Crystal, Case, Theory, Remark, Reaction barrier from the adsorbed state [eV]
"Cl-terminated Si(100)-(2×1), one Cl per surface dimer atom", "reaction Cl* + Si2H6 → SiH3* + SiH3Cl, 1.18 nm² cell", ωB97M-V//r2SCAN+rVV10, "r2SCAN+rVV10 missed its lab check on barriers; a higher saddle may lie on the way; a lower, reacted state exists; the saddle covers only part of the step", 2.38